DFT results

DFT-r2SCAN predicts that the neutral Va_Al defect (site 2 of 4) in ScHf3Al8 (space group P3m1, No. 156) (36-site supercell) has a DOS within ~0.4 eV of E_F of 0.497 states/eV per atom. DFT (LDA) gives the neutral H_i defect in ZrIr7 (space group Fm-3m, No. 225) (32-site supercell) a DOS within ~0.4 eV of E_F of 0.725 states/eV per atom. DFT-HSE06 gives Ti3Mo3Ru7 (space group R3m, No. 160) a DOS within ~0.4 eV of E_F of 0.930 states/eV per atom. DFT-PBEsol predicts that the neutral C_i defect in ScCu2Zn10 (space group P-1, No. 2) (26-site supercell) has a DOS within ~0.4 eV of E_F of 0.302 states/eV per atom. vdW-DF3-opt2 predicts that the La_Sr defect (next to 6 Ba and 8 Sr) in Ba3Sr4 (space group I4/mmm, No. 139) (substitution level 1/20) has a DOS within ~0.4 eV of E_F of 1.505 states/eV per atom. HISS gives a neutral Ga-on-Fe antisite (14-fold site) in Fe8Ga (space group I4/mmm) (27-atom cell) a DOS within ~0.4 eV of E_F of 0.308 states/eV per atom, a spin polarization ratio near the Fermi energy of -26.14 %, a M_tot per cell of 64.66 μB and a largest local magnetic moment (spin contribution) of 3.082 μB. DFT (LDA) gives CaAg2TeSe4 (space group Imma, No. 74) a DOS within ~0.4 eV of E_F of 0.455 states/eV per atom. MS1 predicts that the Zr_V defect in VSiSb (space group P4/nmm, No. 129) (substitution level 1/8) has a DOS within ~0.4 eV of E_F of 0.297 states/eV per atom.